PBEsol gives Si substituting for Ge in Cu2GeSe3 [P31m] (1 in 6) a mean density of states in a window of roughly ±0.4 eV centred on E_F of 0.422 states/eV per atom.

r2SCAN gives Ru incorporated on the Re sublattice in tetragonal ReSTe [I-4m2] (1 in 8) an energy of substitution of 0.6 eV.